First-principles data

- subsurface interstitial O under the Ru(10-10) surface, 1.4 O atoms/nm², most stable site up to 2.15 Å deep: rev-vdW-DF2 maximum host-atom displacement Δr_max 0.54 Å, host-lattice strain energy 2.21 eV
- amorphous multicomponent oxide with In, Ga and Zn cations in a mole ratio of 4:2:3, O atom (neighbours Zn at 2.02 Å (which has 4 O), Zn at 2.05 Å (4 O), Zn at 2.11 Å (4 O), In at 2.13 Å (5 O); 2.62 Å from the defect) at an O vacancy (charge 0; the missing O was bonded to 2 In, 1 Ga and 1 Zn; nearest metals In at 1.7 Å, Zn at 1.9 Å, In at 2.5 Å, Ga at 2.6 Å and Zn at 3.5 Å): LAK on r2SCAN geometries (remark: such values missed their lab check; a learned potential made the glass; it may ionize in a larger cell) ¹⁷O NMR quadrupolar coupling parameter C_Q 3.04 MHz, EFG tensor asymmetry 0.17
- Si dangling bond (three Si back bonds) near the interface of HfO2/SiO2/Si(001), 0.6 Å into the Si from interface 4, the lower (001) face of Si against SiO2, total charge 0, reaction: Si• + NH3 → Si-NH2 + H: RPBE (remark: one path at one site in one model; the released atom ends up bonded, not free; the bonds that change differ from those named; not checked against measurements) IS energy referenced to the separated reactants, neutral dangling bond and gas-phase NH3 0.52 eV, saddle-point energy relative to the neutral dangling bond and NH3 at infinite separation 1.88 eV
- Ca2Ag7 (space group #63), crystal structure from r2SCAN, cell edges b, a, c in order of increasing length: DFT-HSE06 ⟨v_F⟩ 8.54 ×10⁵ m/s
- β-Si3N4 (space group #176), Bi at the Si position (Bi_Si), net magnetization 0 μB (q = -1), 1 μB (q = -2): DD-r2SCAN (remark: it has rearranged away from the named sites) generalised configuration coordinate offset ΔQ between the -1 and -2 charge states 3.09 amu^½ Å, largest single-atom relaxation between charge states -1 and -2 0.19 Å
- the reaction (Cp)* + O* → cyclo[CCHCHCHCH]* + OH* on Mo(111): optB88-vdW//rev-vdW-DF2 (remark: not checked against measurements) reaction energy with each species adsorbed separately 0.63 eV
- α-cristobalite SiO2(101) with 4.9 Si-CH3 per nm², etch step (*O)3Si(CH3) + H2O(g) → (*O)3Si(OH) + CH4(g) (H2O replacing CH3), 1.63 nm² cell: r2SCAN+rVV10 Si-O distance at the transition state (a bond that the reaction forms) 1.87 Å, C-H distance at the transition state (a bond that the reaction forms) 1.32 Å, scissile O–H bond length in the transition structure 1.27 Å, scissile Si–C bond length in the transition structure 2.18 Å, lower-bound value of the transition structure's imaginary frequency 1088 cm^-1
- rhombohedral (R3m) InGaZnO4 in which 6.25% of the Zn is replaced by Hf ([Hf] = 7.7×10²⁰ cm⁻³), crystal with separate Ga and Zn layers, neutral dopants in a periodic supercell, undoped r2SCAN lattice parameters, without SOC: LAK on r2SCAN geometries (remark: not checked against measurements) n/N_D 2